Calculated properties

* Si on the Mo site at the tetragonal MoSi2(110)/Ru(0001) coincidence interface, one antisite atom per 1.24 nm², matched at 7:19 surface cells, rotated by 4.2°, Ru strained by 1.6% and 1.3%: PBEsol (remark: the same calculation in r2SCAN missed its lab check; an idealized interface, with no sites tried inside the Ru; a lower structure may exist; a lower, rearranged form isn't counted; the conductor would break within itself first) Rice-Wang change in the work of separation per antisite atom (negative if embrittling) (antisite atom on the Ru fracture surface) -1.40 eV